crystal & case & functional & remark & result \\
\hline
H interstitial defect near the Si3N4–GaN(1-100) interface & 5.8 Å into the GaN from interface 2, bonded to 1 Ga + 1 N at charge +1, bonded to 3 Ga at charge -1 & TASK & one site in one model; one charge is only metastable; the H stays a proton, with its electrons on the stack's own atoms; the same calculation in HSE06 missed its lab check & Fermi level position above the GaN VBM where the stable charge state changes between +1 and 0 3.29 eV \\
C on Ga's site with added H near the interface of Al2O3 on GaN(0001) & 1.3 Å from the Al2O3/Ga-face GaN(0001) interface (interface 1), on the GaN side & TASK & one site in one model; the passivant doesn't stay bonded at the defect; includes a wider rearrangement of the stack; the same calculation in HSE06 missed its lab check & Fermi level position above the GaN VBM where the stable charge state changes between 0 and -2 3.04 eV \\
near-interfacial nitrogen vacancy in the HfO2/GaN(0001) system & d = 1.5 Å from interface 1 into GaN, (0001) Ga-face of GaN abutting HfO2, NN: 4 Ga & r²SCAN & one site in one model; one charge is only metastable; the defect moves or rebonds away from this site; includes a wider rearrangement of the stack; the same calculation in HSE06 missed its lab check & Fermi level position above the GaN VBM where the stable charge state changes between +1 and 0 4.08 eV; Fermi level position above the GaN VBM where the stable charge state changes between +1 and -1 3.07 eV \\
complex of one oxygen vacancy and 2 hydrogen atoms near the interface of SiO2 on the polar surfaces of GaN & interface 1 between GaN (Ga face, (0001)) and amorphous SiO2, 0.7 Å into the SiO2 & HISS & one site in one model; the same calculation in HSE06 missed its lab check & Fermi level position above the GaN VBM where the stable charge state changes between +2 and 0 2.30 eV \\
O interstitial defect near the Al2SiO5–GaN(0001) interface & 3.1 Å into the amorphous Al2SiO5 from interface 2, the N face, (000-1), of GaN against Al2SiO5, bonded to 1 Al + 1 O at charge +1, bonded to 1 Al + 1 Si at charge -2 & r²SCAN & one site in one model; a metastable level in HSE06; includes a wider rearrangement of the stack; the defect moves or rebonds away from this site; the same calculation in HSE06 missed its lab check & Fermi level position above the GaN VBM where the stable charge state changes between -1 and -2 0.99 eV \\